Compound & Case & Theory & Remark & Arrhenius activation energy of the reaction from the adsorbed state (400 °C) [eV] & Log10 of the rate constant of the reaction from the adsorbed state in s⁻¹ (400 °C) & Log10 of the reaction probability per collision (400 °C) \\
\hline
amorphous HfO$_{2}$ bearing 6.7 fluorine atoms per square nanometer & reaction [C4H9S]* + MoO2Cl2 → Cl* + [C4H9S]MoO2Cl at a full inhibitor layer of butanethiol (bound by BuSH + F* → C4H9S* + HF; 4.2 per nm²), less one molecule per cell,, 10 Pa gas pressure, 1.19 nm² cell & transition-state theory on rev-vdW-DF2//r2SCAN+rVV10 & not checked against measurements; from a constrained structure, not a true saddle; one patch of a glass that a learned potential made; the slab has a lower form; the true top may be higher; with estimated vibrations & 0.66 & 8.3 & -4.2 \\